Within r2SCAN+U, BaMo₂(P₂O₇)₂ (#15) is found to have a Ba RMS displacement per axis at 0 K of 0.046 Å, a Mo RMS displacement per axis at 0 K of 0.033 Å, a P RMS displacement per axis at 0 K of 0.040 Å and an O RMS displacement per axis at 0 K of 0.060 Å.